DFT results

When the (010) surface of Al5InN6 in C2/m (13.3 Å film) is calculated with PBEsol, the IP is 4.44 eV.